DFT results

At the DFT-r2SCAN level, La2AgNi3As4 (P-4m2) (remark: doubtful: the average over energy may be far from the value at the Fermi level itself, and can even change the other way) shows a density of states within about 0.4 eV of the Fermi level of 0.427 states/eV per atom.

At the DFT-r2SCAN level, a neutral La antisite on the Ru site (LaRu) in RhRuLaAs₂ (I4̄m2, No. 119) (supercell size: 25 atoms) shows a density of states within about 0.4 eV of the Fermi level of 0.494 states/eV per atom.

According to DFT-HSE06, a neutral H interstitial in Ca2Ni4AlSi3 (P-4m2) (30-atom cell) has a density of states within about 0.4 eV of the Fermi level of 0.424 states/eV per atom.

At the DFT-PBEsol level, a substitutional Sn impurity at the Au site (SnAu) in Au₄Ti (C2/m, No. 12) (1 of 24 replaced) shows a density of states within about 0.4 eV of the Fermi level of 0.722 states/eV per atom.

At the HSE12s level, a substitutional Ti impurity at the W site (TiW) in Cu₂Pd₃W (P4/mmm, No. 123) (1 of 4 replaced) shows a density of states within about 0.4 eV of the Fermi level of 0.427 states/eV per atom.

According to WC, a neutral Sc antisite on the Zn site (ScZn) (site 1 of 3) in Zn₃Au₄Sc (P4/mmm, No. 123) (supercell size: 32 atoms) has a density of states within about 0.4 eV of the Fermi level of 0.435 states/eV per atom.

According to r2SCAN+rVV10, Ta substituting for Nb in TiNbCo4Al2 (P-4m2) (1 in 4) has a density of states within about 0.4 eV of the Fermi level of 0.755 states/eV per atom.

According to SG4, a neutral Pt antisite on the Cu site (PtCu) (site 2 of 3) in Cu₆Pt (R3̄m, No. 166) (supercell size: 28 atoms) has a density of states within about 0.4 eV of the Fermi level of 0.328 states/eV per atom.